| Formula | Symmetry | Case | Method | Surface energy [J/m2] |
|---|---|---|---|---|
| AgCuAu2Sn2 | Immm, No. 71 | (100) surface, 8.0 Å film | PET-OMat-S (machine-learned potential) | 0.67 |